Computed values

Ba2PtSn [P21/m]; r²SCAN (remark: elastically unstable); mass density 6.89 g/cm3
Sc<sub>4</sub>CoRh intermetallic [C2/c]; r²SCAN (remark: elastically unstable); mass density 4.82 g/cm3
Ba<sub>2</sub>Mg<sub>4</sub>Zn<sub>3</sub>Al intermetallic [P-4m2]; r²SCAN; mass density 3.71 g/cm3
titanium tantalum oxide TiTaO<sub>4</sub> [Cmmm]; r2SCAN+U; mass density 7.07 g/cm3
Sr4Ti3VO12 [I4/mmm]; r2SCAN+U; mass density 5.17 g/cm3
NbRh<sub>2</sub>Zn intermetallic [Pmmn]; r²SCAN; mass density 10.4 g/cm3
CaCo<sub>2</sub>B<sub>2</sub>N [I4/mmm]; r²SCAN; mass density 5.17 g/cm3
lanthanum cobalt germanide LaCo<sub>2</sub>Ge<sub>2</sub> [P4/nmm]; r²SCAN; mass density 7.80 g/cm3
MoTe2 [P-6m2]; r2SCAN+rVV10 (remark: elastically unstable); mass density 6.87 g/cm3 [experimental value: MoTe2 (hexagonal, P63/mmc): density = 7.7 g/cm³ (298 K)]
La<sub>4</sub>Ga<sub>3</sub>Sn intermetallic [Pmm2]; r²SCAN; mass density 6.26 g/cm3
BiGaGeO<sub>5</sub> [C2/c]; r²SCAN; mass density 7.33 g/cm3
Ba<sub>2</sub>Pd<sub>4</sub>ZnIn<sub>3</sub> intermetallic [P-4m2]; r²SCAN; mass density 7.69 g/cm3
HfFeCoIn [F-43m]; r²SCAN; mass density 10.9 g/cm3
barium manganese plutonium oxide Ba<sub>4</sub>MnPu<sub>3</sub>O<sub>12</sub> [Fmm2]; r²SCAN; mass density 7.99 g/cm3
AgZn<sub>2</sub>Ga intermetallic [R3m]; r²SCAN (remark: elastically unstable); mass density 8.09 g/cm3
Ca<sub>3</sub>In<sub>3</sub>SnBi<sub>2</sub> intermetallic [P-62m]; r2SCAN+rVV10 (remark: elastically unstable); mass density 6.22 g/cm3